grain-boundary diffusion of Mo along the (20-21)[1-210] symmetric tilt boundary of hcp Ru
functional: RPBE
remark: the same calculation in r2SCAN missed its lab check
ΔE for moving the solute from its most stable bulk Ru site to the segregation site (negative = downhill): -0.19 eV